DFT results

[rSCAN] Sc₈AlInN₁₀ (space group No. 83) (remark: doubtful): mean electron effective mass = 0.39 electron masses
[PBE] HfZrNbN₃(112̄0) slab (space group No. 156), t_film = 8.0 Å: surface energy = 2.44 J/m²
[PBE] Bi2Se3, neutral Bi vacancy in a sheet, 35-atom cell (remark: doubtful): work function = 5.96 eV
[PBEsol] tantalum pentoxide(0 1 0) slab (space group No. 65), t_film = 13.0 Å: electron affinity = 4.75 eV [experimental value: Ta2O5 (phase not stated): electron affinity 3.3 eV]
[r2SCAN] In₃GaTe₂Se₂(1 0 0) slab (space group No. 5), t_film = 12.2 Å (remark: doubtful: the cells may differ in a second way, such as a distortion that only some of them made, so their differences needn't come from the stated change): ionization potential = 5.19 eV
[MACE-MPA-0 (machine-learned potential)] TaNbAsP (space group Pc), (010) surface, 4.8 Å film: surface energy = 1.54 J/m²
[LDA] BaMg₂P₂ (space group No. 164): calculated widest gap near the Fermi level = 1.072 eV, calculated gap between filled and empty levels = 1.072 eV
[PBE] Mo3Ge2Si4 (space group C2/m), (001) surface, 12.4 Å film: surface energy = 1.75 J/m²
[optB88-vdW] Ga₄P₃N (space group No. 215): calculated band gap = 0.00 eV
[PBE] MoSi₃C₄ (space group No. 156): density of states within about 0.4 eV of the Fermi level = 0.233 states/eV per atom
[PBEsol] ScZnInO₄ (space group No. 160) (remark: without LO-TO splitting): highest zone-center phonon frequency = 622 cm⁻¹
[PBEsol] nickel disilicide (space group No. 140): lattice constant a = 5.497 Å, lattice constant c = 4.835 Å, density = 5.221 g/cm³, mean distance to the nearest neighbour = 2.404 Å, shortest distance between two atoms = 2.404 Å [experimental value: NiSi2 (C1, Fm-3m): density 4.859 g/cm³ (X-ray)]
[PET-OMat-S (machine-learned potential)] PtPd₃Si₄ (space group No. 36): formation energy = -0.57 eV per atom
[PBE] InAl₂P₃, (010) thin film, ~12 Å thick ({110} of the parent cubic lattice): lattice constant a = 3.991 Å, lattice constant b = 5.652 Å, mean distance to the nearest neighbour = 2.392 Å, height between the outermost atoms = 10.60 Å
[PBE] Mg₂SO(1 1 0) slab (space group No. 123), t_film = 9.7 Å: mean distance to the nearest neighbour = 2.239 Å, distance between the film's outermost nuclei = 7.991 Å, shortest distance between two atoms = 2.027 Å
[SCAN] Cd₃S₂Se (space group No. 44) (remark: doubtful: it includes the strain energy of another functional's geometry): formation energy = -0.74 eV per atom